Calculated properties

* Cd₂MgS₂Te (space group Imm2, no. 44): TPSS (remark: doubtful) orientationally averaged effective hole mass (harmonic average) 0.384 mₑ